{"compound": "magnesium", "space_group": "P6_3/mmc", "system": "nonmagnetic calculation", "method": "r²SCAN", "heat of formation [eV atom⁻¹]": 0.1}
{"compound": "KCdAs", "space_group": "P6_3/mmc", "method": "HSE06", "computed Eg^dir [eV]": 0.49}
{"compound": "Al2SeO6", "space_group": "P42/mnm", "method": "HSE06", "computed band gap Eg [eV]": 3.8}
{"compound": "Magnéli phase V5O9", "system": "(10-2) face", "method": "r2SCAN+U+rVV10", "ionization potential [eV]": 5.2}
{"compound": "Hf4AlC2", "space_group": "Cmcm", "method": "r²SCAN", "incompressibility [GPa]": 168}
{"compound": "TiTcGa", "space_group": "I4mm", "system": "(110) face", "method": "RPBE", "RPBE-calculated hydrogen adsorption energy ΔE_H* [eV]": -0.72, "RPBE-calculated sulfur adsorption energy ΔE_S* [eV]": -2.20, "DFT-RPBE ΔΔE_ads(H − S) [eV]": 1.48}
{"compound": "Co3Be5", "space_group": "Cmmm", "system": "(221) face", "method": "r²SCAN", "oxygen adsorption energy calculated with the r²SCAN functional [eV]": -1.822}
{"compound": "Ni15Zn4Al", "space_group": "P4/mmm", "system": "(115) surface", "method": "r²SCAN", "H2O adsorption energy (r2SCAN) [eV]": -0.40, "NH3 adsorption energy (r2SCAN) [eV]": -0.76, "E_ads(H2O) − E_ads(NH3) (r2SCAN) [eV]": 0.363}
{"compound": "KBiO2", "space_group": "C2/c", "method": "an optimally tuned hybrid (PBE-based)", "tuned short-range exact-exchange admixture [%]": 21.2, "Wannier function spread (tuning orbital) [Å²]": 1.17}
{"compound": "BaSrZr2O6", "space_group": "Imm2", "method": "HSE06", "computed Eg^dir [eV]": 5.10}
{"compound": "MnNi4Ga3", "space_group": "P4/mmm", "method": "r²SCAN", "magnetic moment per atom [μB/atom]": 0.0}
{"compound": "In2AsP", "space_group": "P-4m2", "method": "r2SCAN+rVV10", "average volume per atom [Å³/atom]": 27}
{"compound": "CdZn2S3", "space_group": "C222_1", "method": "r²SCAN", "electronic part of the relative permittivity at the r²SCAN level": 5.48}
{"compound": "K2Sn2S3", "space_group": "P2_1/c", "method": "r2SCAN+rVV10", "heat of formation [eV atom⁻¹]": -0.9}
{"compound": "perovskite calcium stannate", "method": "HSE06", "computed Eg^dir [eV]": 4.33, "computed fundamental gap including spin–orbit effects [eV]": 4.23, "density [g/cm3]": 5.57, "E_hull (compound itself excluded from the hull) [meV atom⁻¹]": -9, "experiment": "band gap 4.4 eV (orthorhombic perovskite), density 5.572 g/cm³ (perovskite type, X-ray cell volume)"}
{"compound": "beta-ditantalum nitride", "method": "r²SCAN", "elongation of the equilibrium morphology": 1.05, "flatness of the crystal's equilibrium form": 1, "proportion of the equilibrium particle surface occupied by the dominant facet type [%]": 55.4, "average surface energy of the equilibrium crystal shape [J m-2]": 2.65, "formation energy at a particle size of 5 nm [eV atom⁻¹]": -0.752, "degree of sphericity of the equilibrium crystal habit": 0.93}
{"compound": "Sr2NbO4", "space_group": "I4/mmm", "method": "r²SCAN", "heat of formation [eV atom⁻¹]": -3.0}
{"compound": "ZnGaPbSb3", "space_group": "Imm2", "method": "r2SCAN+rVV10", "average volume per atom [Å³/atom]": 31}
{"compound": "HfTi3", "space_group": "P6_3/mmc", "system": "(10-11) face", "method": "r2SCAN+rVV10", "specific surface energy [J m-2]": 2.4}
{"compound": "Zn2Al3CrO8", "space_group": "R-3m", "method": "r²SCAN", "average volume per atom [Å³/atom]": 10}
{"compound": "terbium(III) bromide", "space_group": "P6_3/mmc", "method": "HSE06", "remark": "4f levels left out", "computed band gap Eg [eV]": 3.6}
{"compound": "LaNi2Si", "space_group": "R-3m", "system": "(10-17) surface, no spin", "method": "r²SCAN", "WF [eV]": 3.1}
{"compound": "Mg2GeSiP4", "space_group": "I-4", "method": "r²SCAN", "computed band gap Eg [eV]": 1.7}
{"compound": "BiScS3", "space_group": "P2_1/m", "method": "r2SCAN+rVV10", "average volume per atom [Å³/atom]": 24}
{"compound": "half-Heusler ThRhSb", "system": "(100) face", "method": "r²SCAN", "ionization potential [eV]": 3.5}
{"compound": "LuAu2", "space_group": "I4/mmm", "system": "(112) face", "method": "r²SCAN", "specific surface energy [J m-2]": 1.3}
{"compound": "NaBi3O4I2", "space_group": "Amm2", "method": "HSE06", "computed Eg^dir [eV]": 3.10, "computed fundamental gap including spin–orbit effects [eV]": 2.02, "density [g/cm3]": 7.46, "E_hull (compound itself excluded from the hull) [meV atom⁻¹]": -10}
{"compound": "Heusler Co2NbAl", "space_group": "Fm-3m", "system": "(331) face", "method": "r²SCAN", "WF [eV]": 4.4}
{"compound": "Bi2O2(SO4)", "space_group": "C2/c", "method": "r²SCAN", "modulus of elasticity in shear [GPa]": 40, "Young's modulus E [GPa]": 106}
{"compound": "Y2GaS", "space_group": "Cmcm", "method": "r²SCAN", "density [g/cm3]": 5.16, "E_hull (compound itself excluded from the hull) [meV atom⁻¹]": 4, "cohesive energy of the solid [eV atom⁻¹]": 5.05, "DOS at EF [per eV per atom]": 0.39}
{"compound": "Zr3CTe", "space_group": "Pnma", "method": "r2SCAN+rVV10", "incompressibility [GPa]": 150}
{"compound": "Fe2SiO4", "space_group": "R3m", "method": "r²SCAN", "incompressibility [GPa]": 207, "experiment": "Fe2SiO4 (spinel, Fd-3m): bulk modulus 196 GPa (isothermal, K' fixed at 4)"}